DFT results

With DFT-r2SCAN, we obtain for TiCo2Pt (P4/mmm, no. 123) a mean spins with what they induce (Co) of 0.92 μB.

Calculations on EuSe2O5 (P-1, no. 2) with DFT-r2SCAN yield a mean Bader charge (Eu) of 1.99 e, a mean Bader charge (Se) of 1.91 e and a mean Bader charge (O) of -1.16 e.

With DFT-r2SCAN, we obtain for NaLi2PdCl6 (P1) an energy above hull of 48 meV/atom, a cohesive energy of 3.06 eV/atom and a density of 2.80 g/cm³.

Calculations on Na2CuAs (Cmcm, no. 63) with DFT-r2SCAN yield a hole mass (along c) of 0.38 m_e, a hole mass (along a) of 0.92 m_e and a hole mass (along b) of 1.4 m_e.